DFT results

1. IrAg2Co3 (P2/m): SevenNet-l3i5 (machine-learned potential) volume 13.9 Å³ per atom